First-principles data

At the optB86b-vdW level, TaSe3 in P21/m shows a density of 8.05 g/cm³, an energy above competing phases of 27 meV/atom and a states at Fermi level of 0.32 per eV per atom. According to r2SCAN, HfZr2Pd in P4/nmm has a density of 9.45 g/cm³, an energy above competing phases of 27 meV/atom, a cohesive energy of 5.82 eV/atom and a states at Fermi level of 0.92 per eV per atom. According to r2SCAN, Be2SnGeP4 in I-42m has a density of 3.70 g/cm³, an energy above competing phases of 11 meV/atom and a cohesive energy of 3.84 eV/atom. According to r2SCAN, Ta3NbO6F6 in Pm has a density of 5.62 g/cm³, a cohesive energy of 6.50 eV/atom and a states at Fermi level of 0.288 per eV per atom.